Simulation summary

Compound  Space group  System  Method  WF [eV]
Ga2CoMg(010) surface  P21/c, No. 14  10.7 Å film  HSE  4.49
FeRbS2(001) surface  C2/c, No. 15  7.2 Å film  LDA  4.67
V3CrAl2C2  P3m1  (11-20) surface, 4.3 Å film  HSE  4.11
Ga2Ru3V3(11-20) surface  R3m, No. 160  10.5 Å film  GGA-PBEsol  4.68